First-principles data

We ran HSE06 on a neutral vacant Te site in AgScTe2 (space group P-42_1m, No. 113) (relative to the pure elements, supercell of 32 atoms) (remark: doubtful: it includes the strain energy of another functional's geometry) and found that its E_f is 2.65 eV.
We ran r²SCAN+rVV10 on a neutral Cu vacancy in Ni2CuAl2 (space group R3m) (35-atom cell, from the pure elements) and found that its E_f is 1.40 eV.
When a neutral vacant As site in rock-salt uranium arsenide (As-rich case, periodic cell with 32 atoms) is calculated with MACE-MPA-0 (machine-learned potential), the E_f is 4.03 eV.
When a neutral vacant Pt site in Pt2B (space group Fddd, No. 70) (B-rich case, periodic cell with 24 atoms) is calculated with rev-vdW-DF2 (remark: doubtful: it includes the strain energy of another functional's geometry), the E_f is 1.38 eV.
When neutral interstitial N in Al3MnLa (space group Pm-3m, No. 221) (relative to the pure elements, supercell of 40 atoms) is calculated with PET-OMat-S (machine-learned potential), the E_f is -0.68 eV.
We ran HSE06 on neutral antisite Al on the Mg sublattice (next to 2 Cu and 10 Mg) in AlCuMg14 (space group P-6m2, No. 187) (relative to the pure elements, supercell of 48 atoms) (remark: doubtful: it includes the strain energy of another functional's geometry) and found that its E_f is 0.26 eV.
When a neutral vacant P site (site 2 of 2) in In7P2Sb5 (space group Cm, No. 8) (relative to the pure elements, supercell of 42 atoms) is calculated with r²SCAN+D3(BJ), the E_f is 2.23 eV.
When a neutral Sr interstitial in PtSrTeO6 (space group P312, No. 149) (relative to the pure elements, supercell of 27 atoms) is calculated with rMS-RPBEl, the E_f is -1.09 eV.
When a neutral vacant Be site (site 2 of 2) in ZnBe2Te3 (space group Cc, No. 9) (relative to the pure elements, supercell of 36 atoms) is calculated with MACE-MPA-0 (machine-learned potential), the E_f is 1.76 eV.
When a neutral Mg interstitial in MgSn2O3 (space group Pmmn) (24-atom cell, from the pure elements) is calculated with r²SCAN+D3(BJ), the E_f is -0.47 eV.
When a neutral vacant vanadium site (next to 8 Ru and 6 V) in Ru6V5Si (space group Cmmm, No. 65) (relative to the pure elements, supercell of 36 atoms) is calculated with r2SCAN, the E_f is 1.29 eV.
When neutral antisite Sb on the Bi sublattice in BiNa2SbTe4 (space group P2/m, No. 10) (relative to the pure elements, supercell of 32 atoms) is calculated with HSE06 (remark: doubtful: it includes the strain energy of another functional's geometry), the E_f is 0.43 eV.
When a neutral Zn vacancy (site 1 of 3) in CdHg2Zn3Te6 (space group Cm) (36-atom cell, from the pure elements) is calculated with PBEsol, the E_f is 2.06 eV.
When a neutral Cu-on-Ta antisite (8-fold site) in Ta3Ru4Cu (space group Pmmm) (32-atom cell, from the pure elements) is calculated with r2SCAN, the E_f is 1.01 eV.
We ran r²SCAN+D3(BJ) on neutral antisite Sn on the Zn sublattice (next to 2 Sn and 2 Zn) in Sn3Zn5Sr2 (space group P4mm, No. 99) (relative to the pure elements, supercell of 30 atoms) and found that its E_f is 0.17 eV.
We ran HSE06 on a neutral vacant Pd site (site 1 of 3) in AuPd4Ba2Sb3 (space group P-4m2, No. 115) (relative to the pure elements, supercell of 30 atoms) (remark: doubtful: it includes the strain energy of another functional's geometry) and found that its E_f is 1.45 eV.
When a neutral vacant O site (site 2 of 4) in NbTaSc2O8 (space group C2, No. 5) (relative to the pure elements, supercell of 24 atoms) is calculated with HSE06, the E_f is 5.82 eV.
When a neutral As-on-Ni antisite in nickeline (NiAs) (space group P63/mmc) (32-atom cell, Ni-rich) is calculated with LDA (remark: doubtful: it includes the strain energy of another functional's geometry), the E_f is 2.30 eV.
We ran r2SCAN on neutral interstitial H in Cu2Pd9Co (space group P4/mmm, No. 123) (relative to the pure elements, supercell of 48 atoms) (remark: not the ground state; doubtful: the cells may be in different spin or electronic states, so their differences needn't come from the stated change) and found that its E_f is -0.22 eV.
We ran HSE06 on a neutral Ru vacancy (12-fold site) in Hf4Ru7Ge6 (space group Im-3m) (34-atom cell, from the pure elements) (remark: doubtful: it includes the strain energy of another functional's geometry) and found that its E_f is 2.64 eV.
We ran r2SCAN on a neutral Pd vacancy in Pd3Te8 (space group R-3) (33-atom cell, Pd-rich) and found that its E_f is 1.35 eV.
We ran PET-OMat-S (machine-learned potential) on neutral antisite Te on the Cr sublattice in Cr2SnTe4 (space group I4_1/amd, No. 141) (relative to the pure elements, supercell of 28 atoms) and found that its E_f is 1.19 eV.
When a neutral vacant Hg site in SnHgSrBa (space group F-43m, No. 216) (relative to the pure elements, supercell of 32 atoms) is calculated with HSE06 (remark: doubtful: it includes the strain energy of another functional's geometry), the E_f is 0.70 eV.
When neutral antisite Se on the Ge sublattice (site 2 of 3) in Ge3Sb2Se2Te4 (space group Cm, No. 8) (relative to the pure elements, supercell of 33 atoms) is calculated with rVV10, the E_f is 1.07 eV.